DFT results

DFT-r2SCAN gives intermetallic Cr2Ni9Zn in P4/mmm, tetragonal a CIELAB lightness L* of 87, a CIELAB a* (+ red, − green) of -1, a b* (CIELAB color) of 4 and a C*_ab of 4.